## monoclinic strontium yttrium tantalate (P21/c), (010) facet, O termination above O and SrO, from the bulk band edges
HSE06 results
EA: 1.6 eV

## cubic perovskite caesium germanium bromide, (310) facet, half a layer of Br termination above CsGeBr, from the bulk band edges
HSE06 results
EA: 3.6 eV

## KCrF3 (C2/m), (021) surface, ending in 2 F over F, from the bulk band edges
r2SCAN+U results
EA: 2.2 eV

## Sr2Bi2O2Se3 (C2/m), (010) surface, ending in Se (out of Sr2Bi2O2Se3) over Sr2Bi2O2Se2 (out of Sr2Bi2O2Se3) and Sr2Bi2O2Se3, from the bulk band edges
r²SCAN results
EA: 3.6 eV

## Heusler Ru2TiSn, (100) facet, half a layer of Ru termination above TiSn, from the bulk band edges
r²SCAN results
EA: 3.0 eV

## tetracalcium phosphate (Ca4O(PO4)2), (100) facet, Ca (out of CaO) termination above Ca, O (out of CaO), 2 O and O, from the bulk band edges
HSE06 results
EA: -0.5 eV

## orthorhombic MnPt3O6 (Cmmm), (100) facet, half a layer of O termination above half a layer of Pt, half a layer of O and MnPtO2, from the bulk band edges
r²SCAN results
EA: 5.4 eV

## calcium metagermanate wollastonite (P-1), (01-1) facet, O termination above 2 O, from the bulk band edges
HSE06 results
EA: 2.8 eV

## monoclinic SrAg2SnSe2S2 (C2), (10-1) facet, SeS termination above Ag, from the bulk band edges
r2SCAN+rVV10 results
EA: 4.6 eV

## tetragonal Ba3Sn2 (P43212), (102) facet, Ba termination above Ba and 2 Ba, from the bulk band edges
HSE06 results
EA: 1.6 eV

## Ca2PN3 (Cmce), (001) surface, ending in N over Ca, from the bulk band edges
r²SCAN results
EA: 1.2 eV

## BaAuScTe3 (P21/m), (100) surface, ending in Au over Te, from the bulk band edges
r2SCAN+rVV10 results
EA: 3.9 eV